Calculated properties

amorphous SiO₂ with a surface OH density of 4.1 nm⁻², band of the umbrella of CH3 bonded to N (one mode per cell) at the reacting site after the step O-H* + (O)2Hf(NEtMe)2* → (O)3Hf(NEtMe)* + HNEtMe (earlier: Hf(NEtMe)4 binds at O-H and loses NEtMe as HNEtMe, then the grafted group loses NEtMe as HNEtMe to another O-H), in-plane cell area of 1.5 nm²
functional: PBEsol
remark: such values missed their lab check in r2SCAN+rVV10; one small patch, and a learned potential made the glass; the product may have lower forms
harmonic frequency: 1376 1/cm